Al(CH3)ClF* decomposition to AlClF* + CH3* on an Al-terminated γ-TiAl(110) slab
functional: RPBE//rev-vdW-DF2
activation barrier from the adsorbed reactant: 0.61 eV
energy of the transition state relative to the gas-phase reactant: -0.51 eV

CH2CHNH* → CH2CHN* + H* on Al/Ni-terminated NiAl(110)
functional: harmonic transition-state theory on optB88-vdW//rev-vdW-DF2
remark: the same calculation in rev-vdW-DF2 missed its lab check on barriers
log10 of the forward rate constant in s⁻¹ (200 °C): 5.1
log10 of the forward rate constant in s⁻¹ (300 °C): 6.8
log10 of the forward rate constant in s⁻¹ (400 °C): 8.0
log10 of the backward rate constant in s⁻¹ (300 °C, per site at unit coverages): 4.1

In2O3 in the amorphous phase, In atom (bonded to 7 O; 3.72 Å from the defect) at an O vacancy (charge 0; the missing O was bonded to 3 In; nearest metals In at 1.8 Å, In at 1.8 Å, In at 2.5 Å, In at 3.4 Å and In at 3.7 Å)
functional: LAK on r²SCAN geometries
remark: such values missed their lab check, which had only other elements; a learned potential made the glass
quadrupole coupling C_Q of ¹¹⁵In: -85 MHz

4H-SiC, defect pair of an aluminum atom occupying a silicon lattice site and an interstitial hydrogen atom, 4H polytype, charge -1, spin 1/2, on the quasi-cubic site of Si, about Cs symmetry, nucleus: C with 4 Si at 1.88 to 1.91 Å, 2.3 Å from the atom with the most spin
functional: r²SCAN on HSE06 geometries
remark: this charge is never the stable one
net spin on the atom (in its Voronoi cell): 0.035 electrons